Calculated properties

LAK on r²SCAN geometries predicts that a Zn atom (bonded to 4 O; 3.38 Å from the defect) at an O vacancy (charge +2; the missing O was bonded to 1 Ga and 3 Zn; nearest metals Zn at 2.3 Å, Zn at 2.4 Å, Zn at 2.6 Å, Ga at 3.0 Å and Zn at 3.4 Å) in In-Ga-Zn oxide (amorphous, 2:1:3 metal atomic ratio) (remark: such values missed their lab check; a learned potential made the glass) has a C_Q(⁶⁷Zn) of 14.2 MHz. HSE06 on r²SCAN geometries gives a Zn atom (bonded to 4 O at 1.94 to 2.05 Å) (the lower in coupling of 2 such) in non-crystalline In-Zn oxide of metal composition In:Zn = 1:2 (defect-free, quenched sample 5) (remark: such values missed their lab check; a learned potential made the glass) a C_Q(⁶⁷Zn) of -21.0 MHz. r2SCAN gives a Zn atom (bonded to 4 O; to 5 O without the defect; 3.19 Å from the defect) at interstitial H (charge -1; as H on metal; nearest metals In at 1.8 Å, In at 1.9 Å, Zn at 2.7 Å, Zn at 3.0 Å and In at 3.2 Å) in amorphous In-Ga-Zn oxide (In:Ga:Zn = 2:1:1) (remark: such values missed their lab check; a learned potential made the glass; usually not the lowest form at this charge) a C_Q(⁶⁷Zn) of 30.2 MHz and a quadrupolar asymmetry of 0.69. LAK on r²SCAN geometries predicts that a Zn atom (bonded to 4 O; 3.63 Å from the defect) at an O vacancy holding one H (charge -1; as H on metal; the missing O was bonded to 1 In and 3 Zn; nearest metals In at 1.7 Å, Zn at 1.9 Å, Zn at 2.0 Å, Zn at 2.2 Å and Zn at 3.1 Å) in amorphous In-Zn oxide (In:Zn = 1:3) (remark: such values missed their lab check; a learned potential made the glass; it may ionize in a larger cell; metals trap two of the electrons, and in HSE06 such forms are almost never as stable as charge +1; the sign means little, as η is near 1) has a C_Q(⁶⁷Zn) of 20.5 MHz. HSE06 on r²SCAN geometries predicts that a Zn atom (bonded to 5 O at 1.95 to 2.23 Å) in non-crystalline In-Zn oxide of metal composition In:Zn = 1:5 (defect-free, quenched sample 4) (remark: such values missed their lab check; a learned potential made the glass) has a C_Q(⁶⁷Zn) of 6.4 MHz. HSE06 on r²SCAN geometries predicts that a Zn atom (bonded to 4 O; 3.90 Å from the defect) at an O vacancy (charge +2; the missing O was bonded to 2 Ga and 1 Zn; nearest metals Ga at 2.0 Å, Ga at 2.4 Å, Zn at 2.7 Å, Ga at 3.5 Å and Ga at 3.7 Å) in non-crystalline Ga-Zn oxide of metal composition Ga:Zn = 1:1 (remark: such values missed their lab check; a learned potential made the glass) has a C_Q(⁶⁷Zn) of 5.2 MHz. HSE06 on r²SCAN geometries predicts that a Zn atom (bonded to 4 O at 1.89 to 2.08 Å) in In-Ga-Zn oxide (amorphous, 5:1:6 metal atomic ratio) (defect-free, quenched sample 6) (remark: such values missed their lab check; a learned potential made the glass) has a C_Q(⁶⁷Zn) of 18.1 MHz. r2SCAN gives a Zn atom (bonded to 5 O at 1.95 to 2.32 Å) in In-Ga-Zn oxide (amorphous, 1:1:4 metal atomic ratio) (defect-free, quenched sample 5) (remark: such values missed their lab check; a learned potential made the glass) a C_Q(⁶⁷Zn) of -20.9 MHz and a quadrupolar asymmetry of 0.62. HSE06 on r²SCAN geometries gives a Zn atom (bonded to 4 O; 3.43 Å from the defect) at an O vacancy (charge 0; the missing O was bonded to 3 Ga; nearest metals Ga at 1.6 Å, Ga at 1.7 Å, Zn at 3.4 Å, Zn at 3.4 Å and Ga at 3.5 Å) in amorphous Ga-Zn oxide (Ga:Zn = 2:1) (remark: such values missed their lab check; a learned potential made the glass; includes a lasting rearrangement of the glass) a C_Q(⁶⁷Zn) of -15.3 MHz. HSE06 on r²SCAN geometries gives a Zn atom (bonded to 6 O at 2.08 to 2.47 Å) in amorphous In-Ga-Zn oxide (In:Ga:Zn = 3:2:1) (defect-free, quenched sample 5) (remark: such values missed their lab check; a learned potential made the glass) a C_Q(⁶⁷Zn) of 20.2 MHz. HSE06 on r²SCAN geometries predicts that a Zn atom (bonded to 4 O; 3.27 Å from the defect) at interstitial H (charge -1; as a hydroxyl; nearest metals Ga at 2.3 Å, Ga at 2.3 Å, Zn at 2.8 Å, Zn at 3.0 Å and In at 3.0 Å) in amorphous In-Ga-Zn oxide (In:Ga:Zn = 1:2:1) (remark: such values missed their lab check; a learned potential made the glass; metals trap two of the electrons, and in HSE06 such forms are almost never as stable as charge +1; includes a lasting rearrangement of the glass) has a C_Q(⁶⁷Zn) of 18.1 MHz. r2SCAN predicts that a Zn atom (bonded to 3 O and 1 H; to 4 O without the defect; 1.71 Å from the defect) at an O vacancy holding two H (charge 0; as two H on metals; the missing O was bonded to 4 Zn; nearest metals Zn at 2.0 Å, Zn at 2.1 Å, Zn at 2.4 Å, Zn at 2.8 Å and Zn at 2.9 Å) in non-crystalline Ga-Zn oxide of metal composition Ga:Zn = 1:5 (remark: such values missed their lab check; a learned potential made the glass; includes a lasting rearrangement of the glass) has a C_Q(⁶⁷Zn) of 28.7 MHz and a quadrupolar asymmetry of 0.10.